First-principles data

| Crystal | Symmetry | Case | Method | Remark | Binding energy (positive if they attract) [eV] |
|---|---|---|---|---|---|
| Mo | Im-3m | Ru-O pair (Ru on Mo's site and interstitial O), 108-site supercell, 2.75 Å apart, sharing no host neighbours, O beside 5 Mo | RPBE on rescaled r2SCAN geometries | not checked against measurements; the interaction reaches far, so further shells and periodic images may matter | 0.217 |